According to MACE-MPA-0 (machine-learned potential), Co3PtSi4 in Amm2 (+3.38% shear strain between [100] and [001]) has a ΔE vs. the undeformed cell of 3.691 meV/atom and a shear stress component of 2.914 GPa.